First-principles data

Q: What does r2SCAN give for layered hexagonal phase of AlN containing lithium at 4.17% and hafnium at 8.33% of the cation sites, constrained to stay flat (zero pressure, one Al₄₂Hf₄Li₂N₄₈ SQS) (remark: not checked against measurements)?
A: The energy above the wurtzite phase is 165.3 meV per formula unit.